La2Co3RuGe4 (P-4m2), neutral Co vacancy (site 2 of 3), 30-atom cell, from the pure elements by DFT-PBEsol => ΔEf 0.78 eV